Simulation summary

Compound, Case, Method, Remark, Result
a-GaZnO (Ga:Zn = 5:1), "O atom (bonded to 4 Ga; to 3 Ga without the defect; 3.47 Å from the defect) at an O vacancy holding one H (charge -1; as H on metal; the missing O was bonded to 3 Ga; nearest metals Ga at 1.5 Å, Ga at 1.7 Å, Ga at 2.1 Å, Ga at 3.2 Å and Ga at 3.4 Å)", HSE06 on r²SCAN geometries, "such values missed their lab check; a learned potential made the glass; metals trap two of the electrons, and in HSE06 such forms are almost never as stable as charge +1", ¹⁷O C_Q -2.96 MHz
amorphous In-Ga-Zn-O (In:Ga:Zn = 2:1:1), "O atom (bonded to 1 In, 1 Ga and 1 Zn; to 2 In, 1 Ga and 1 Zn without the defect; 3.01 Å from the defect) at an O vacancy (charge +2; the missing O was bonded to 2 In and 1 Ga; nearest metals In at 2.2 Å, Ga at 2.7 Å, Zn at 2.7 Å, In at 2.7 Å and Zn at 3.0 Å)", HSE06 on r²SCAN geometries, "such values missed their lab check; a learned potential made the glass; the sign means little, as η is near 1", ¹⁷O C_Q -4.06 MHz
amorphous InGaZnO4 of low density (4.75 g/cm³), "O atom (bonded to 3 Zn at 1.85 to 1.91 Å), defect-free, quenched sample 7", r²SCAN with semicore states, such values missed their lab check; a learned potential made the glass, ¹⁷O C_Q 4.16 MHz
amorphous In-Ga-Zn-O (In:Ga:Zn = 3:2:1), "O atom (bonded to 2 In and 1 Ga at 1.81 to 2.28 Å), defect-free quenched configuration #2", LAK on r²SCAN geometries, such values missed their lab check; a learned potential made the glass, ¹⁷O C_Q 4.71 MHz
amorphous In-Ga-Zn-O (In:Ga:Zn = 1:1:4), "O atom (bonded to 1 In and 3 Zn at 1.89 to 2.38 Å), defect-free quenched configuration #1", HSE06 on r²SCAN geometries, such values missed their lab check; a learned potential made the glass, ¹⁷O C_Q 2.51 MHz
amorphous In-Ga-Zn-O (In:Ga:Zn = 4:2:3), "O atom (bonded to 3 In and 1 Zn at 2.08 to 2.35 Å), defect-free quenched configuration #2", HSE06 on r²SCAN geometries, such values missed their lab check; a learned potential made the glass, ¹⁷O C_Q 4.10 MHz
amorphous In-Ga-Zn oxide (In:Ga:Zn = 5:1:6), "O atom (bonded to 2 In and 1 Ga; 3.42 Å from the defect) at interstitial H (charge +1; as a hydroxyl; nearest metals Zn at 2.4 Å, Zn at 2.6 Å, In at 2.7 Å, In at 2.9 Å and Zn at 3.0 Å)", r2SCAN, such values missed their lab check; a learned potential made the glass, ¹⁷O C_Q 5.06 MHz; η_Q 0.65
a-InGaO (In:Ga = 1:2), "O atom (bonded to 1 In and 2 Ga at 1.84 to 2.07 Å), defect-free quenched configuration #1", r²SCAN with semicore states, such values missed their lab check; a learned potential made the glass, ¹⁷O C_Q 5.57 MHz